Calculated properties

HSE06 predicts that Cu_Ge in rutile GeO2 (charge +1, spin 2, about C2v symmetry, nucleus: O with 3 Ge at 1.86 to 1.93 Å, 4.45 Å from the atom with the most spin, mean of 4 alike) has a principal component of A(¹⁷O) with the smallest absolute value of 0.56 MHz, a ¹⁷O A-tensor eigenvalue of intermediate magnitude of 0.62 MHz, a largest-magnitude principal value of the ¹⁷O hyperfine tensor of -3.56 MHz and a core correction A1c to the ¹⁷O Fermi-contact hyperfine coupling of 1.02 MHz.
HSE06 gives Mg_Al–Si_Al in sapphire (Al2O3) (charge -1, spin 1/2, about C1 symmetry, nucleus: O with 1 Si at 1.73 Å and 3 Al at 1.89 to 2.09 Å, 1.73 Å from the atom with the most spin) (remark: this charge is never the stable one) a principal component of A(¹⁷O) with the smallest absolute value of -80.6 MHz, a ¹⁷O A-tensor eigenvalue of intermediate magnitude of -81.1 MHz, a largest-magnitude principal value of the ¹⁷O hyperfine tensor of -102 MHz and a core correction A1c to the ¹⁷O Fermi-contact hyperfine coupling of 3.90 MHz.
HSE06 gives Ga_Si–Mg_Si in quartz (SiO2) [#154] (charge 0, spin 1/2, about C1 symmetry, nucleus: O with 1 O at 1.33 Å and 1 Si at 1.72 Å, 1.33 Å from the atom with the most spin) a principal component of A(¹⁷O) with the smallest absolute value of 26.3 MHz, a ¹⁷O A-tensor eigenvalue of intermediate magnitude of 30.9 MHz, a largest-magnitude principal value of the ¹⁷O hyperfine tensor of -150 MHz and a core correction A1c to the ¹⁷O Fermi-contact hyperfine coupling of 46.9 MHz.
HSE06 gives C on O's site next to N on O's site in monoclinic ZrO2 [P21/c] (charge +2, spin 1/2, on the O site with 3 Zr at a mean 2.09 Å and the O site with 3 Zr at a mean 2.09 Å, about C1 symmetry, nucleus: O with 4 Zr at 2.09 to 2.32 Å, 4.09 Å from the atom with the most spin) a principal component of A(¹⁷O) with the smallest absolute value of -5.26 MHz, a ¹⁷O A-tensor eigenvalue of intermediate magnitude of -5.36 MHz, a largest-magnitude principal value of the ¹⁷O hyperfine tensor of -13.3 MHz and a core correction A1c to the ¹⁷O Fermi-contact hyperfine coupling of 1.84 MHz.
HSE06 gives N_O–Sn_Hf in baddeleyite-type HfO2 (charge 0, spin 1/2, on the O site with 3 Hf at a mean 2.08 Å, about C1 symmetry, nucleus: O with 3 Hf at 2.04 to 2.15 Å, 2.75 Å from the atom with the most spin) (remark: this charge is never the stable one) a principal component of A(¹⁷O) with the smallest absolute value of -7.09 MHz, a ¹⁷O A-tensor eigenvalue of intermediate magnitude of -7.38 MHz, a largest-magnitude principal value of the ¹⁷O hyperfine tensor of -25.6 MHz and a core correction A1c to the ¹⁷O Fermi-contact hyperfine coupling of 4.91 MHz.
HSE06 gives Ga_Mg–Sc_Mg in rock-salt MgO (charge -1, spin 1/2, about C2v symmetry, nucleus: O with 5 Mg at 2.03 to 2.13 Å and 1 Sc at 2.20 Å, 2.2 Å from the atom with the most spin, mean of 2 alike) a principal component of A(¹⁷O) with the smallest absolute value of 2.78 MHz, a ¹⁷O A-tensor eigenvalue of intermediate magnitude of 3.32 MHz, a largest-magnitude principal value of the ¹⁷O hyperfine tensor of -11.1 MHz and a core correction A1c to the ¹⁷O Fermi-contact hyperfine coupling of 2.60 MHz.